Simulation summary

- Ba4SrTe5 in R-3m: r2SCAN lowest optical phonon at the zone centre (negative if imaginary) 35.43 cm⁻¹
- CoAu3 in P4/mmm: PBEsol (remark: not the ground state) bulk modulus 178 GPa
- Ag2HgSiS3Te in Cm: HSE06 lowest optical phonon at the zone centre (negative if imaginary) 20.36 cm⁻¹
- cinnabar-type CdTe, uniaxial strain ∥ [1-100]: +1%: LDA energy relative to the unstrained cell 0.411 meV/atom, uniaxial stress, positive in tension 0.458 GPa
- calcium magnesium vanadium oxide CaMg2VO4 in Cmmm: PBEsol+U (remark: not the ground state) volume 10.7 Å³ per atom
- barium sulfide BaS2 in I4/mcm, +0.5% (001) biaxial strain: DD-r2SCANH theoretical smallest direct gap 3.243 eV
- tetragonal SnTiO3 in P4mm: r2SCAN shear modulus (Hill average) 39.31 GPa, Young's modulus (Hill average) 100.8 GPa, elastic constant C11 196.7 GPa, elastic constant C12 90.54 GPa, elastic constant C13 56.22 GPa, elastic constant C33 58.69 GPa
- barium scandium copper germanide BaScCu2Ge2 in P-3m1: r2SCAN energy of formation -0.61 eV per atom
- TiSiC2 in R3m, under an applied pressure of 3 GPa: LDA (VWN) theoretical smallest direct gap 1.327 eV
- NaFe2IO6 in R3: HSE06 net moment 0.00 μB per atom
- Sc-Co-Ag compound ScCo2Ag in P4/mmm: HSE06 (remark: doubtful: it relaxed to a cell whose proportions differ from the given one's by over 8%) density of states within about 0.4 eV of the Fermi level 0.443 states/eV per atom, spin polarisation near the Fermi level -9.75 %, highest zone-centre vibration of the computed cell 262.4 cm⁻¹, largest spin moment on one atom 1.869 μB
- Ta3Ru4Cu in Pmmm: HISS+SOC volume 14.9 Å³ per atom
- Nb-Co-Rh compound Nb10CoRh in C2/m, -3% (100) biaxial strain: PBEsol lattice constant a 9.383 Å, lattice constant b 6.282 Å, lattice constant c 6.897 Å, density 9.373 g/cm³, mean distance to the nearest neighbour 2.658 Å, shortest distance from Co to its first shell of neighbours 2.636 Å
- calcium hafnium nitride CaHfN2 in R-3m: r2SCANh theoretical band gap 1.51 eV
- lanthanum nickel antimonide LaNiSb2 in P4/nmm, +1% (110) biaxial strain: LDA density of states within about 0.2 eV of the Fermi level 0.653 states/eV per atom
- L21 TiCu2Al, +1.6% (001) biaxial strain: optB88-vdW lowest optical phonon at the zone centre (negative if imaginary) 134.1 cm⁻¹